{"formula": "(111) face of silicon with Br at a coverage of 7.8 nm⁻² substituting for H in an original termination of one H per outermost atom", "case": "recoil ejection of SiBr from the surface, T = 0 K, supercell area 1.15 nm², one trajectory following a 16.16 eV outward normal recoil of the whole SiBr species, with its Si atom 2.23 Å deeper than the topmost atom and 3 Si–Si bonds to the surface", "xc": "r2SCAN molecular dynamics", "F_restoring on SiBr at t = 81.03 fs [eV/Å]": 1.13, "F_restoring on SiBr at t = 95.47 fs [eV/Å]": 0.66, "F_restoring on SiBr at t = 110.36 fs [eV/Å]": 0.36}